{"compound": "zirconium orthogermanate", "space_group": "I4₁/amd, No. 141", "method": "r²SCAN", "conduction-band density-of-states effective mass [m_e]": 0.73, "conduction band effective density of states N_c at 300 K [cm⁻³]": 1.6e+19, "ΔE to next CB [eV]": 0.37, "m_h* [m_e]": 2.6, "DOS effective mass m*_DOS (holes) [m_e]": 4.2, "valence band effective density of states N_v at 300 K [cm⁻³]": 2.2e+20}
{"compound": "KCaScCl₆ (potassium calcium scandium chloride)", "space_group": "P3̄1c, No. 163", "method": "r2SCAN+rVV10", "conduction-band density-of-states effective mass [m_e]": 31, "conduction band effective density of states N_c at 300 K [cm⁻³]": 4.4e+21, "ΔE to next CB [eV]": 0.00, "m_h* [m_e]": 7.2, "DOS effective mass m*_DOS (holes) [m_e]": 14, "valence band effective density of states N_v at 300 K [cm⁻³]": 1.3e+21}